Calculations on an O atom (bonded to 4 Zn; 3.32 Å from the defect) at an O vacancy (charge +2; the missing O was bonded to 5 Zn; nearest metals Zn at 2.3 Å, Zn at 2.3 Å, Zn at 2.4 Å, Zn at 2.6 Å and Zn at 2.7 Å) in a-Ga-Zn-O (cation ratio Ga:Zn = 1:5) with r2SCAN (remark: such values missed their lab check; a learned potential made the glass; includes a lasting rearrangement of the glass) yield a quadrupole coupling C_Q of ¹⁷O of 3.27 MHz and a field-gradient asymmetry η of 0.37.
With r²SCAN on r²SCAN+rVV10 geometries, we obtain for reacted SiMe3(NHSiMe3) (split into C6H12NSi2 (on Ti) and 7 × H (on Ti)) on bare Ti(0001) (coverage 0.84 per nm²) (remark: other products may be lower) a work function with the adsorbate of 3.62 eV.